crystal; symmetry; system; method; substitution energy [eV]
HfTi2TaSi8; Pm; substitutional vanadium impurity at the Ti site (site 2 of 2), 1 of 4 replaced; r2SCAN; 1.1
In3BiAlSb3; R3m; substitutional Zn impurity at the Al site, 1 of 4 replaced; MACE-MPA-0 (machine-learned potential); 0.0